First-principles data

## diamond cubic Si, B_Si–Pt_Si center, Cs configuration, almost trigonal C3v, q = 0
HSE06 at r²SCAN's lattice results
mean B–Si distance over 3 neighbors of the defect B atom in a 64-site cell with one k-point: 2.089 Å

## 4H-SiC (P63mc), B on C's site next to Cl on C's site, 4H polytype, charge +2, Cs symmetry
HSE06 at r²SCAN's lattice results
interatomic distance d_B–Si from the defect B, averaged over 3 adjacent Si atoms: 1.891 Å